Calculated properties

Calculations on RhNiMg (space group Imma) with r²SCAN yield a spectral extent of optical hyperbolicity of 0.00 eV and a mean ε2 over 800–2500 nm (interband only, no Drude term) of 59.
With r²SCAN, we obtain for SnPt2Sb (space group P-6m2) an ε_1 at 633 nm of -7.8 and an imaginary part of the dielectric constant at a wavelength of 633 nm of 20.
With r²SCAN, we obtain for PtMg2Si2 (space group C2/m) a C11 of 182 GPa, a C12 of 56.8 GPa, a C13 of 91.9 GPa, a C22 of 180 GPa, a C23 of 73.4 GPa and a C33 of 137 GPa.
Calculations on Ga3ZnRh4Ca2 (space group P-4m2) with r²SCAN yield an unscreened Drude ħω_p of 3.71 eV, a minimum Drude plasma frequency over polarization directions of 3.00 eV, a lowest plasmon excitation energy of 12.97 eV, a localized surface plasmon resonance quality factor −ε_1/ε_2 at 633 nm of 0.41, an α_s (opaque sample) of 37 % and a T_vis of a 10 nm film of 28 %.
With r²SCAN, we obtain for AuInGa4 (space group C2/m) a V/N of 19 Å³/atom.
Calculations on Bi4BaO6Br2 (space group I4/mmm) with r²SCAN+rVV10 yield an imaginary dielectric function ε_2 (interband only) at 0.5 eV of 0.13, an imaginary dielectric function ε_2 (interband only) at 0.75 eV of 0.60, an imaginary dielectric function ε_2 (interband only) at 1 eV of 0.80, an imaginary dielectric function ε_2 (interband only) at 1.25 eV of 0.69, an imaginary dielectric function ε_2 (interband only) at 1.5 eV of 0.64 and an imaginary dielectric function ε_2 (interband only) at 2 eV of 1.0.
With r²SCAN, we obtain for AlGaFe2 (space group P4/mmm) a minimum Fe–Fe interatomic distance of 2.61 angstrom and a shortest Ga–Al distance of 2.61 angstrom.
Calculations on RhNi3La2P4 (space group P-4m2) with r²SCAN yield an avg. Bader charge (La) of 1.58 e, an avg. Bader charge (Ni) of 0.00 e, an avg. Bader charge (Rh) of -0.37 e and an avg. Bader charge (P) of -0.69 e.
Calculations on Al8Pd4Sr (space group I4/mmm) with r²SCAN yield an electric field gradient (EFG) V_zz at strontium nuclei of 2.38 ×10²¹ V/m², an EFG asymmetry parameter η at the Sr site of 0.00, a magnitude of C_Q(Sr) of 17.6 MHz, a highest Sr NQR frequency of 2.93 MHz, an electric field gradient (EFG) V_zz at palladium nuclei of -5.33 ×10²¹ V/m² and an EFG asymmetry parameter η at the Pd site of 0.20.
With r²SCAN+rVV10, we obtain for C4H14Br4N2Pb (space group P-1) a shortest N–H distance of 1.03 angstrom, a shortest H–C distance of 1.09 angstrom, a shortest H–Br distance of 2.29 angstrom and a shortest Pb–Br distance of 2.99 angstrom.
With r²SCAN, we obtain for PdNiTi2Ge2 (space group Pm) an electron density-of-states effective mass of 1.1 m0, a N_c at 300 K of 2.8e+19 per cm³, an energy separation between the two lowest conduction bands of 0.18 eV, a m_h* of 1.6 m0, a m_dh* of 2.6 m0 and a N_V (300 K) of 1e+20 per cm³.
With r²SCAN, we obtain for Sc4Rh2Pt (space group R-3m) a product of resistivity and electron mean free path along the least favourable axis of 15.1 ×10⁻¹⁶ Ω m².
Calculations on CoCrNb (space group Imma) with r²SCAN yield a L* value of 83, a redness (a*) of 0.00, a CIELAB b* (+ yellow, − blue) of 2 and a C* of 2.
Calculations on SnRu2La2 (space group C2/c) with r²SCAN yield an unscreened Drude ħω_p of 1.99 eV, a minimum Drude plasma frequency over polarization directions of 1.50 eV, a lowest plasmon excitation energy of 12.02 eV, an α_s (opaque sample) of 43 %, a T_vis of a 10 nm film of 19 % and a spectral extent of optical hyperbolicity of 0.00 eV.
With r²SCAN, we obtain for CaAg7F12 (space group Immm) an avg. Bader charge (Ag) of 0.98 e, an avg. Bader charge (Ca) of 1.71 e and an avg. Bader charge (F) of -0.71 e.
With r²SCAN, we obtain for IrRhMgY (space group F-43m) an ε_1 at 633 nm of -8.7 and an imaginary part of the dielectric constant at a wavelength of 633 nm of 13.
With r²SCAN+U+rVV10 shifted to the HSE06 gap, we obtain for VTlNa2Cl6 (space group P1) a refractive index at 589 nm for light polarized at 40° to a of 1.85, a refractive index (589 nm, 22° from c) of 1.88 and a refractive index at 589 nm for light polarized at 53° to a of 1.89.
Calculations on ErBiI6 (space group C2) with r²SCAN+rVV10 yield a V/N of 42 Å³/atom.
With r²SCAN + SOC, we obtain for BiRa2TlO6 (space group I4/m) a spin-orbit-induced spin splitting in the valence band of 0.00 meV, a spin-splitting parameter α of the valence band of 0.00 eV Å, a SOC-induced conduction-band spin splitting of 0.00 meV and a SOC-induced spin-splitting parameter α (conduction band) of 0.00 eV Å.
With r²SCAN+rVV10, we obtain for C17H14O3 (space group Cmc21) an avg. Bader charge (C) of 0.16 e, an avg. Bader charge (H) of 0.07 e and an avg. Bader charge (O) of -1.20 e.
With r²SCAN+U, we obtain for BaCuNiF7 (space group C2) a valence-band separation E_v1 − E_v2 within the VBM spin channel of 0.00 eV.
With r²SCAN, we obtain for W3Ta2Ti (space group P4/mmm) a formation enthalpy of 0.0 eV atom⁻¹.
With r²SCAN+rVV10, we obtain for Y5Sb4Se (space group I4/mmm) a mean Bader basin volume V_Bader of Y of 16.7 Å³, a mean Bader basin volume V_Bader of Sb of 41.4 Å³ and a mean Bader basin volume V_Bader of Se of 35.1 Å³.
With r²SCAN+rVV10, we obtain for Cs2Li2PuS4 (space group C2/m) a m(Pu) of 4.04 μB.
Calculations on Sn2CaGe (space group P4/mmm) with r²SCAN yield an unscreened Drude ħω_p of 5.79 eV, a minimum Drude plasma frequency over polarization directions of 5.68 eV, a lowest plasmon excitation energy of 13.91 eV, a localized surface plasmon resonance quality factor −ε_1/ε_2 at 633 nm of 1.3, an α_s (opaque sample) of 18 % and a T_vis of a 10 nm film of 16 %.
With r²SCAN+rVV10 shifted to the HSE06 gap, we obtain for KHC5O4S2 (space group P21/c) a long-wavelength refractive index of 1.89, an optical dielectric constant of 3.59, a n(589 nm) of 1.95, a zero-frequency electronic birefringence Δn(0) of 0.376, a birefringence Δn at 589 nm of 0.352 and a photon energy at which the direct absorption coefficient reaches 1 μm⁻¹ of 1.65 eV.
With r²SCAN+U, we obtain for MnFeTi2O6 (space group P1) an avg. Bader charge (Mn) of 1.57 e, an avg. Bader charge (Fe) of 1.50 e, an avg. Bader charge (Ti) of 2.35 e and an avg. Bader charge (O) of -1.30 e.
With r²SCAN, we obtain for GaRu5Sc2Si2 (space group P4/mbm) a product of resistivity and electron mean free path along the least favourable axis of 22.9 ×10⁻¹⁶ Ω m².
With r²SCAN, we obtain for AlInHfSc (space group P4mm) a net magnetization of 0.1 μ_B/atom.
Calculations on Sr4SiAs4 (space group P42/nmc) with r²SCAN+rVV10 yield a formation enthalpy of -1.2 eV atom⁻¹.
Calculations on Co3Ni5 (space group Cmmm) with r²SCAN yield a d ln M/d ln V of 0.45 and a bulk modulus B of 219 GPa.
With r²SCAN, we obtain for Na2[B(OH)4]Cl (space group P4/nmm) a Pugh's ratio B/G of 1.64, a longitudinal sound velocity of 5.62 km/s, a v_t of 3.26 km/s, a v_m of 3.62 km/s, a T_Debye of 493 K and an amorphous limit of the lattice thermal conductivity of 1.4 W/m·K.